Computed values

PBE run on orthorhombic NiSi (space group Pnma), +2.4% biaxial strain in the (100) plane, other dimensions held finished: near-Fermi-level density of states (DOS, window half-width ≈ 0.2 eV) = 0.310 states/eV per atom, E_strain = 14.96 meV atom⁻¹, direction-averaged in-plane stress σip (positive for tension) = 7.896 GPa
PBE run on orthorhombic MgHfSc₂ (space group Pmm2), at 8 GPa finished: computed Eg = 0.00 eV